Simulation summary

KCu4Bi3 (P4/mmm); PET-OMat-S (machine-learned potential); cell volume per atom 23.6 Å^3/atom
MgSn3O4 (No. 99), under 2 GPa pressure; HSE06; theoretical band-gap energy 1.11 eV
Y6In3O2 (I4/mmm); HSE06; cell volume per atom 24.6 Å^3/atom
NbAl2 (No. 181); rev-vdW-DF2; mean density of states in a window of roughly ±0.2 eV centred on E_F 0.793 states/eV per atom
niobium diselenide (No. 194); r²SCAN+rVV10; mean density of states in a window of roughly ±0.4 eV centred on E_F 0.605 states/eV per atom
NbV2Ge (No. 40), fixed NbV2Si cell; MS1; mean density of states in a window of roughly ±0.2 eV centred on E_F 1.186 states/eV per atom
HgZn3STe3 (No. 160), biaxially strained by +1.5% in the (0001) plane, cell otherwise fixed; MS-B86bl (remark: doubtful: the cell isn't fully relaxed); strain energy 4.608 meV atom⁻¹; mean in-plane stress (negative in compression) 1.503 GPa
NbPdNO (No. 129); HSE06 (remark: without LO-TO splitting); top zone-centre optical mode 653 cm⁻¹